Computed values

We ran the relaxation of a second structure type (r2SCAN) on delafossite AgScO2 and found that its computed functional's gap in the chalcopyrite form is 1.33 eV.